Ga2Sc3Ge3 (space group I4cm) was studied in r2SCAN, where its interband ε2 (3 eV) equals 19 and its interband ε2 (5 eV) equals 9.6.